TaO2F in P3121; HSE06; computed band gap: 4.69 eV; vs measured: TaO2F (Pm-3m): optical gap 4.1 eV (powder, diffuse reflectance)
MgRhSn in F-43m, cubic; r²SCAN; width of the hyperbolic range of photon energy: 0.00 eV; chroma C*: 6; lightness L*: 81; redness a*: 1; yellowness b*: 6; least plasma energy over polarisations: 6.91 eV